Crystal, Case, Functional, Remark, log10 of the reverse rate per second at 125 °C, log10 of the reverse rate per second at 400 °C
a C dangling bond (backed by three Si) near the interface of SiO2 on the polar faces of 4H-SiC, "0.8 Å into the 4H-SiC from interface 2, the C face, (000-1), of 4H-SiC against SiO2, total charge +1, reaction: C-F → bare C + F in a nearby bond", HSE06 + transition-state theory with a kT/h prefactor, one path at one site in one model; a doubtful saddle; an unconfirmed saddle; not checked against measurements, 6.0, 9.0